Computed values

Within HSEsol, the (010) surface plane of orthorhombic Ti2WCo3Ge3 (Amm2, no. 38) (10.5 Å thin film) (remark: doubtful: it includes the strain energy of another functional's geometry) is found to have an E_surf of 2.14 J/m².